First-principles data

Q: What does ωB97M-V//ωB97X-D3(BJ) give for the gas-phase dissociation AlCpCl2⁺ → AlCl2⁺ + Cp (remark: not checked against measurements)?
A: The energy of dissociation at 0 K is 2.35 eV.

Q: What does ωB97M-V//ωB97X-D3(BJ) give for the gas-phase dissociation GaCl(NEtMe)⁻ → Ga(NEtMe) + Cl⁻ (remark: not checked against measurements)?
A: The energy of dissociation at 0 K is 1.24 eV.

Task: estimate the ωB97M-V//ωB97X-D3(BJ) result for the gas-phase dissociation TMDSO⁺ → CH3SiH(O)CH3 + SiHMe2⁺ (parent molecule: 1,1,3,3-tetramethyldisiloxane) (remark: not checked against measurements).
Answer: energy of dissociation at 0 K 2.96 eV

Task: estimate the ωB97M-V//ωB97X-D3(BJ) result for the gas-phase dissociation Mn(iPr-amd)⁺ → Mn⁺ + iPr-amd (iPr-amd: N,N'-diisopropylacetamidinato) (remark: not checked against measurements).
Answer: energy of dissociation at 0 K 4.39 eV

Q: What does ωB97M-V//ωB97X-D3(BJ) give for the reaction GeBr3⁺(g) → GeBr2⁺(g) + Br(g) (remark: not checked against measurements)?
A: The energy of dissociation at 0 K is 2.88 eV.

Task: estimate the ωB97M-V//ωB97X-D3(BJ) result for the gas-phase dissociation Mo(C4H6)⁺ → Mo⁺ + 1,3-C4H6 (ligand: butadiene) (remark: not checked against measurements).
Answer: energy of dissociation at 0 K 2.38 eV

Task: estimate the ωB97M-V//ωB97X-D3(BJ) result for the gas-phase dissociation InH2(NEt2)⁺ → InH2 + NEt2⁺ (rearranged) (remark: not checked against measurements).
Answer: energy of dissociation at 0 K 0.62 eV

Q: What does ωB97M-V//ωB97X-D3(BJ) give for the gas-phase dissociation Ru(C4H6)(CO)2⁺ → Ru(CO)2⁺ + 1,3-C4H6 (ligand: butadiene) (remark: not checked against measurements)?
A: The energy of dissociation at 0 K is 2.91 eV.